ReMo3S5Se3 (Cm, #8); rVV10; density of states within about 0.4 eV of the Fermi energy 0.281 states/eV per atom
Au6CaSi2 (P4/mmm, #123), neutral V_{Si}, 36-atom supercell; HSE; density of states within about 0.4 eV of the Fermi energy 0.270 states/eV per atom
AlIrCeH2 (P63/mmc, #194), neutral V_{H}, 30-atom supercell; HSE; density of states within about 0.4 eV of the Fermi energy 0.296 states/eV per atom; spin polarisation of the electronic states near the Fermi level -2.54 %; highest spin moment of any atom 0.931 Bohr magnetons
GaAl3Ni2Y2 (Cm, #8); LDA; density of states within about 0.4 eV of the Fermi energy 0.458 states/eV per atom
MoNb2TaS8 (Cm, #8), neutral Ta_{Nb} (site 1 of 2), 24-atom supercell; HSE06+D3(BJ); density of states within about 0.4 eV of the Fermi energy 0.385 states/eV per atom
Pd5ScTe (P4/mmm, #123), neutral V_{Sc}, 28-atom supercell; r2SCAN+rVV10; density of states within about 0.4 eV of the Fermi energy 0.344 states/eV per atom
Zn3Pt4Pd4 (Cm, #8); MS-B86bl; density of states within about 0.4 eV of the Fermi energy 0.801 states/eV per atom
InTi3S6 (P-3m1, #164); LDA; density of states within about 0.4 eV of the Fermi energy 0.403 states/eV per atom
InAu4Si (P-1, #2); LDA; density of states within about 0.4 eV of the Fermi energy 0.323 states/eV per atom
Ni2MnPt6Fe3 (C2/m, #12); LDA (remark: not the ground state); density of states within about 0.4 eV of the Fermi energy 1.056 states/eV per atom; spin polarisation of the electronic states near the Fermi level -42.01 %; highest spin moment of any atom 3.503 Bohr magnetons
Ta6SbAs8P3 (Cm, #8), dopants on mutually distant sites; r²SCAN; density of states within about 0.4 eV of the Fermi energy 0.134 states/eV per atom
B2 NiAl (Pm-3m), Ir substituting for Al, 1 in 16; r²SCAN; density of states within about 0.4 eV of the Fermi energy 0.430 states/eV per atom
calcium nickel nitride (P42/mmc, #131), Co_{Ni}, 1-in-8 replacement; r2SCAN+rVV10; density of states within about 0.4 eV of the Fermi energy 0.438 states/eV per atom; spin polarisation of the electronic states near the Fermi level 7.70 %; highest spin moment of any atom 1.204 Bohr magnetons
Al5Cu3Ir2 (C2/m, #12), Zn_{Cu} (10-fold site), 1-in-12 replacement; GGA-PBEsol; density of states within about 0.4 eV of the Fermi energy 0.309 states/eV per atom
AlNi7 (Fm-3m, #225), Cd_{Al}, 1-in-4 replacement; r2SCAN+rVV10; density of states within about 0.4 eV of the Fermi energy 0.988 states/eV per atom; spin polarisation of the electronic states near the Fermi level -62.38 %; total magnetization of the cell 15.65 Bohr magnetons; highest spin moment of any atom 0.805 Bohr magnetons
W2N (P63/mmc); r²SCAN; density of states within about 0.4 eV of the Fermi energy 0.504 states/eV per atom
Y3Ca2S6 (C2/m, #12), N_{S} (site 2 of 2), 1-in-18 replacement; LDA; density of states within about 0.4 eV of the Fermi energy 0.197 states/eV per atom
BiAgF5 (C2/c, #15), Au_{Ag}, 1-in-4 replacement; HSE (remark: doubtful: the cell isn't fully relaxed); density of states within about 0.4 eV of the Fermi energy 0.003 states/eV per atom
Cu5Se2O (P21/m), I substituting for Se, 1 in 8; r²SCAN; density of states within about 0.4 eV of the Fermi energy 0.330 states/eV per atom
MoTiSe3Te (P3m1, #156); r2SCAN+D3(BJ); density of states within about 0.4 eV of the Fermi energy 0.353 states/eV per atom
WPt5 (R32), neutral W-on-Pt antisite (next to 9 Pt and 3 W), 24-atom cell; LDA; density of states within about 0.4 eV of the Fermi energy 0.906 states/eV per atom
CoFe3 (I4/mmm, #139); GGA-PBEsol; density of states within about 0.4 eV of the Fermi energy 0.770 states/eV per atom; spin polarisation of the electronic states near the Fermi level 8.71 %; highest spin moment of any atom 2.582 Bohr magnetons
Ni3Pt4TiSi8 (Pm, #6), Ru_{Pt} (site 2 of 4), 1-in-8 replacement; r²SCAN; density of states within about 0.4 eV of the Fermi energy 0.373 states/eV per atom
Cd5Pd4 (I4/mmm, #139); GGA-PBEsol; density of states within about 0.4 eV of the Fermi energy 0.344 states/eV per atom